DFT results

orthorhombic ZnCd₂Te₃ (space group Imm2), under biaxial strain of -3% in the (010) plane, other dimensions fixed | PET-MAD-S 1.6 (machine-learned potential) | lowest optical phonon at the zone centre (negative if imaginary): 33.40 cm⁻¹
orthorhombic Zr₂PbCaO₆ (space group Pmm2) | MACE-MPA-0 (machine-learned potential) | lowest optical phonon at the zone centre (negative if imaginary): 36.27 cm⁻¹
trigonal GaInN₂ (space group P3m1), under uniaxial strain of -1.5% in the [112̄0] direction | GFN1-xTB (tight binding) | lowest optical phonon at the zone centre (negative if imaginary): 78.54 cm⁻¹
α-diplatinum silicide, +0.8% isotropic strain within the (110) plane | DFT (PBE) | lowest optical phonon at the zone centre (negative if imaginary): 122.4 cm⁻¹
cubic Rh₃V (space group Pm3̄m) | DFT (r2SCAN) | lowest optical phonon at the zone centre (negative if imaginary): 130.1 cm⁻¹
α-lithium oxide | PBE+D3 | lowest optical phonon at the zone centre (negative if imaginary): 469.3 cm⁻¹
2H-aluminum nitride, under uniaxial strain of -0.5% in the [0001] direction | DFT (PBEsol) | lowest optical phonon at the zone centre (negative if imaginary): 236.9 cm⁻¹ | mean electronic relative permittivity: 4.557; vs expt.: unstrained AlN (P63mc): electronic permittivity 4.6
tetragonal RbCs₂F₃ (space group I4/mmm) | SevenNet-l3i5 (machine-learned potential) | lowest optical phonon at the zone centre (negative if imaginary): 38.49 cm⁻¹
tetragonal zirconium titanate (ZrTiO₄) (space group I4̄m2), -2% isotropic strain within the (001) plane | DFT (PBE) | lowest optical phonon at the zone centre (negative if imaginary): -89.47 cm⁻¹
trigonal Zn₆S₂Se₃Te (space group P3m1) | DFT-LDA | lowest optical phonon at the zone centre (negative if imaginary): 31.21 cm⁻¹
AlGaO₃, atomically thin sheet | DFT (PBE) | lowest optical phonon at the zone centre (negative if imaginary): 54.02 cm⁻¹
tetragonal MgGeO₂ (space group P4/nmm) | rev-vdW-DF2 | lowest optical phonon at the zone centre (negative if imaginary): -169.5 cm⁻¹
monoclinic ScInO₃ (space group C2/m), P = 10 GPa | DFT (PBEsol) | lowest optical phonon at the zone centre (negative if imaginary): 55.08 cm⁻¹ | mean electronic relative permittivity: 4.569 | long-wavelength refractive index (mean over directions): 2.138
cubic Sc₃BePS₄ (space group P4̄3m) | DFT (PBE) | lowest optical phonon at the zone centre (negative if imaginary): 111.3 cm⁻¹ | mean electronic relative permittivity: 9.989
trigonal Ni₂Pd (space group P3̄m1) | DFT (PBEsol) | lowest optical phonon at the zone centre (negative if imaginary): 100.3 cm⁻¹
Ru2Co3Al5 (space group P-6m2) | SevenNet-0 (machine-learned potential) | lowest optical phonon at the zone centre (negative if imaginary): 36.47 cm⁻¹
hexagonal Zn₆TiSrGe₃ (space group P6̄) | PET-MAD-S 1.6 (machine-learned potential) | lowest optical phonon at the zone centre (negative if imaginary): 46.31 cm⁻¹
ScIn4GaN6 (space group C2/m) | DFT (PBEsol) | lowest optical phonon at the zone centre (negative if imaginary): 63.54 cm⁻¹
alpha-lead(II) oxide | PET-MAD-S 1.6+D3(BJ) (machine-learned potential) | lowest optical phonon at the zone centre (negative if imaginary): 85.36 cm⁻¹
In2GaP3 (space group P3m1) | DFT (PBEsol) | lowest optical phonon at the zone centre (negative if imaginary): 48.71 cm⁻¹
Cu2InGaO4 (space group P-3m1), +2.4% biaxial strain in the (0001) plane | DFT (PBE) | lowest optical phonon at the zone centre (negative if imaginary): 42.24 cm⁻¹
SiC (space group P63/mmc), +2% uniaxial strain along [11-20] | DFT (PBE) | lowest optical phonon at the zone centre (negative if imaginary): 112.2 cm⁻¹
wurtzite indium nitride | PET-OMat-S (machine-learned potential) | lowest optical phonon at the zone centre (negative if imaginary): 88.03 cm⁻¹
trigonal HfSSe (space group P3̄m1), P = 4 GPa | PET-OMat-S+D3(BJ) (machine-learned potential) | lowest optical phonon at the zone centre (negative if imaginary): 36.63 cm⁻¹